DFT results

3C-SiC (F-43m), Cl on C's site, charge +3, no free-carrier scattering, 1e20 defects/cm³
functional: r2SCAN + T-matrix and Boltzmann transport
remark: this method missed its lab check on dopants that give free carriers; the defect's scattering is probably a little low; may not be converged in the phonon mesh
lattice thermal conductivity κL at 200 K: 409 W/m·K
lattice thermal conductivity κL at 400 K: 197 W/m·K
lattice thermal conductivity κL at 600 K: 135 W/m·K

alpha-Al₂O₃, point defect Be_Al, charge -1, Be relaxed off the site, no free-carrier scattering, 1e20 defects/cm³, averaged over directions
functional: PBEsol (partly with r2SCAN force constants) + T-matrix and Boltzmann transport
remark: the same calculation in r2SCAN missed its lab check on dopants that give free carriers; the defect's scattering is probably a little low
lattice thermal conductivity κL at 200 K: 56.0 W/m·K
lattice thermal conductivity κL at 400 K: 22.6 W/m·K
lattice thermal conductivity κL at 600 K: 14.8 W/m·K

cubic C (Fd3̄m), point defect Nb_C, charge -1, 2 unpaired electrons, no free-carrier scattering, 1e20 defects/cm³
functional: HSE06 (partly with r2SCAN force constants) + T-matrix and Boltzmann transport
remark: the same calculation in r2SCAN missed its lab check on dopants that give free carriers; leaves out scattering by the defect's spin or reorientation; from a small supercell, whose images affect the defect strongly
lattice thermal conductivity κL at 200 K: 694 W/m·K
lattice thermal conductivity κL at 400 K: 469 W/m·K
lattice thermal conductivity κL at 600 K: 423 W/m·K

AlN (aluminum nitride), point defect Si_Al, charge +1, no free-carrier scattering, 1e20 defects/cm³, averaged over directions
functional: PBEsol (partly with r2SCAN force constants) + T-matrix and Boltzmann transport
remark: the same calculation in r2SCAN missed its lab check on dopants that give free carriers; the defect's scattering is probably a little low
lattice thermal conductivity κL at 200 K: 526 W/m·K
lattice thermal conductivity κL at 400 K: 187 W/m·K
lattice thermal conductivity κL at 600 K: 114 W/m·K

Si, point defect Cuᵢ, charge +1, no free-carrier scattering, 1e20 defects/cm³
functional: HSE06 (partly with r2SCAN force constants) + T-matrix and Boltzmann transport
remark: the same calculation in r2SCAN missed its lab check on dopants that give free carriers
lattice thermal conductivity κL at 200 K: 122 W/m·K
lattice thermal conductivity κL at 400 K: 68.0 W/m·K
lattice thermal conductivity κL at 600 K: 47.9 W/m·K

ZnInGaO4 (R3m), Mg on In's site, ordered model, charge -1, no free-carrier scattering, 1e20 defects/cm³, averaged over directions
functional: HSE06 (partly with r2SCAN force constants) + T-matrix and Boltzmann transport
remark: the same calculation in r2SCAN missed its lab check on dopants that give free carriers; the defect's scattering is probably a little low; the real, disordered material conducts heat much less well
lattice thermal conductivity κL at 200 K: 39.1 W/m·K
lattice thermal conductivity κL at 400 K: 16.7 W/m·K
lattice thermal conductivity κL at 600 K: 10.6 W/m·K

GaAs (gallium arsenide), point defect Cl_As, neutral, Cl relaxed off the site, 1e20 defects/cm³
functional: r2SCAN + T-matrix and Boltzmann transport
remark: this method missed its lab check; rough, as an atom is too loosely held to be harmonic
lattice thermal conductivity κL at 200 K: 16.6 W/m·K
lattice thermal conductivity κL at 400 K: 11.2 W/m·K
lattice thermal conductivity κL at 600 K: 8.58 W/m·K

beta-Ga₂O₃ (C2/m), vacant O lattice site, threefold (two octahedral Ga neighbors) O site, neutral, 1e20 defects/cm³, averaged over directions
functional: PBEsol (partly with r2SCAN force constants) + T-matrix and Boltzmann transport
remark: the same calculation in r2SCAN missed its lab check; a lower structure may have been missed; this charge state may not be the stable one
lattice thermal conductivity κL at 200 K: 20.3 W/m·K
lattice thermal conductivity κL at 400 K: 10.2 W/m·K
lattice thermal conductivity κL at 600 K: 6.93 W/m·K